compound & symmetry & system & method & remark & result \\
\hline
PSiTe2Y4 & No. 10 & neutral Te antisite on the Si site, supercell size: 32 atoms, reference: pure elements & DFT (LDA) & doubtful: it includes the strain energy of another functional's geometry & ΔE$_{f}$ -1.43 eV \\
InCd$_{2}$CuSe$_{4}$ & Cm, monoclinic & (010) surface plane, 10.5 Å thick film & r²SCAN+D3(BJ) & - & IP 5.00 eV \\
Co2PtNiAl2 & P4mm & - & MACE-MPA-0 (machine-learned potential) & - & bulk modulus B 188 GPa \\
Al$_{3}$Ti$_{2}$Hf$_{2}$ & Cmmm, orthorhombic & neutral Al on the Ti site, supercell size: 28 atoms, reference: pure elements & DFT (PBEsol) & - & ΔE$_{f}$ 0.66 eV \\
Ni$_{2}$Sc$_{3}$Mg & P4/mmm, tetragonal & - & DFT (PBEsol) & - & ΔH$_{f}$ -0.35 eV/atom \\
Au$_{2}$VNb$_{2}$ & I4/mmm, tetragonal & substitutional Mn impurity at the vanadium site, on 1 of 5 sublattice sites & r²SCAN+rVV10 & - & density of states within about 0.4 eV of the Fermi energy 0.643 states/eV per atom \\
Pd$_{2}$SrSb & Pnma, orthorhombic & (100) surface plane, 3.9 Å thick film & hybrid DFT (HSE06) & - & density of states within about 0.2 eV of the Fermi energy 0.745 states/eV per atom \\
D019 SnTi$_{3}$ & P6$_{3}$/mmc, hexagonal & - & DFT (PBEsol) & - & volume 17.3 A^3/atom \\
rhombohedral Ge$_{4}$Sb$_{2}$Te$_{7}$ & - & substitutional Cl impurity at the Te site (site 4 of 4), on 1 of 28 sublattice sites & hybrid DFT (HSE06) & - & theoretical largest E$_{g}$ near the Fermi energy 0.614 eV; theoretical gap between the highest occupied and lowest unoccupied levels 0.000 eV \\
MnAg$_{2}$MgO$_{4}$ & P2/m, monoclinic & neutral Ag on the Mn site, simulation box of 32 atoms & hybrid DFT (HSE06) & - & theoretical largest E$_{g}$ near the Fermi energy 0.496 eV; theoretical gap between the highest occupied and lowest unoccupied levels 0.419 eV; total magnetic moment per cell 10 μB; largest on-site spin moment 3.014 μB \\
RhAsP & P2$_{1}$/c, monoclinic & (010) surface plane, 11.8 Å thick film & HSEsol & - & theoretical direct band gap 0.481 eV \\
Cr$_{2}$Ta & Fd-3m, cubic & substitutional Li impurity at the Cr site, Li doping level: 25% & hybrid DFT (HSE06) & - & density of states within about 0.4 eV of the Fermi energy 0.651 states/eV per atom \\
SnPt$_{2}$Ca$_{2}$ & Immm, orthorhombic & (100) surface plane, 8.9 Å thick film & N12 & - & density of states within about 0.2 eV of the Fermi energy 0.656 states/eV per atom \\
BiYMg$_{2}$O$_{6}$ & R3, rhombohedral & neutral Y monovacancy, simulation box of 40 atoms & DD-r²SCANH & - & theoretical gap between the highest occupied and lowest unoccupied levels 3.395 eV; total magnetic moment per cell 3 μB; largest on-site spin moment 0.719 μB \\
Mn$_{3}$Cr$_{2}$V$_{4}$ & P-3m1, trigonal & (10-10) surface plane, 13.9 Å thick film & DFT (PBEsol) & - & density of states within about 0.2 eV of the Fermi energy 0.781 states/eV per atom \\
ScRhNi2B & P4/mmm & neutral B vacancy, 30-atom cell, from the pure elements & DFT (r2SCAN) & - & ΔE$_{f}$ -0.69 eV \\
InPt$_{3}$La$_{2}$Ge$_{4}$ & P-4m2, tetragonal & neutral Ge monovacancy (site 1 of 3), simulation box of 30 atoms & DFT (r2SCAN) & - & density of states within about 0.4 eV of the Fermi energy 0.357 states/eV per atom \\
CdK$_{4}$Br$_{6}$ & R-3c, rhombohedral & neutral Cu interstitial, simulation box of 44 atoms & DFT (r2SCAN) & - & total magnetic moment per cell 1 μB; largest on-site spin moment 0.406 μB \\
In$_{2}$Cu$_{3}$PdZr$_{2}$ & P-4m2, tetragonal & neutral Pd monovacancy, simulation box of 32 atoms & DFT (r2SCAN) & - & density of states within about 0.4 eV of the Fermi energy 0.294 states/eV per atom \\
Al$_{2}$Ga$_{4}$N$_{3}$AsP$_{2}$ & R3, rhombohedral & - & hybrid DFT (HSE06) & - & theoretical energy band gap 0.00 eV \\
GaPdO$_{2}$ & P6$_{3}$/mmc, hexagonal & - & SevenNet-0 (machine-learned potential) & - & c$_{44}$ 39.18 GPa; Poisson's ratio ν$_{H}$ in the Hill approximation 0.338 \\
YBaNO & Pca2$_{1}$, orthorhombic & (100) surface plane, 3.6 Å thick film & mBEEF & doubtful: it includes the strain energy of another functional's geometry & surface energy per unit area 0.74 J m-2 \\
Sn$_{2}$Pt$_{3}$ & Pnma, orthorhombic & (110) surface plane, 8.9 Å thick film & DFT (PBEsol) & - & surface energy per unit area 1.26 J m-2 \\
AlZn$_{2}$LiO$_{4}$ & I-42m, tetragonal & neutral Li on the Al site, supercell size: 40 atoms, reference: pure elements & hybrid DFT (HSE06) & doubtful: it includes the strain energy of another functional's geometry & ΔE$_{f}$ 9.06 eV \\
SnZnBa & P6$_{3}$/mmc, hexagonal & - & hybrid DFT (HSE06) & - & density of states within about 0.4 eV of the Fermi energy 0.197 states/eV per atom \\
HgGeF$_{6}$ & R-3, rhombohedral & substitutional Zn impurity at the Hg site, on 1 of 4 sublattice sites & hybrid DFT (HSE06) & - & theoretical largest E$_{g}$ near the Fermi energy 5.067 eV; theoretical gap between the highest occupied and lowest unoccupied levels 5.067 eV \\
Ni$_{3}$PdGeSi$_{3}$ & Pm, monoclinic & neutral Pd monovacancy, supercell size: 32 atoms, reference: pure elements & MACE-MPA-0 (machine-learned potential) & - & ΔE$_{f}$ 1.87 eV \\
Ca$_{2}$SbAt & R-3m, rhombohedral & substitutional S impurity at the At site, on 1 of 7 sublattice sites & hybrid DFT (HSE06) & - & theoretical largest E$_{g}$ near the Fermi energy 1.513 eV; theoretical gap between the highest occupied and lowest unoccupied levels 0.000 eV \\
Zn$_{6}$CdO$_{7}$ & C2, monoclinic & - & DFT (r2SCAN) & - & lattice parameter along the a axis 10.31 Å; unit-cell edge length b 4.633 Å; unit cell dimension c 7.311 Å \\
Cu$_{6}$Ag & R-3, rhombohedral & neutral Cu monovacancy, simulation box of 28 atoms & DFT (r2SCAN) & - & mean outward NN displacement Δr around the defect -0.014 Å; max. displacement of host atoms 0.157 Å \\
FeSbSe & P21/c & - & MACE-MPA-0 (machine-learned potential) & - & ΔH$_{f}$ -0.26 eV/atom \\
Cs$_{3}$SbTe$_{3}$ & R3m, rhombohedral & substitutional Ge impurity at the Sb site, on 1 of 4 sublattice sites & DFT (r2SCAN) & - & lattice parameter along the a axis 12.22 Å; unit cell dimension c 7.824 Å; mean dopant-site bond length (CN = 3) 2.613 Å; volume change per atom -0.672 % \\